formula, space group, system, functional, result
BaAlSiF(100), No. 129, film thickness 16.8 Å, r²SCAN+D4+SOC, E_vac − EF 3.2 eV
V4InC2Sb, P-6m2, -, DFT-r2SCAN, a 3.119 angstrom; cell parameter along the c axis 12.80 angstrom; ρ 7.154 g/cc; mean NN distance 2.250 angstrom; minimum interatomic distance 2.045 angstrom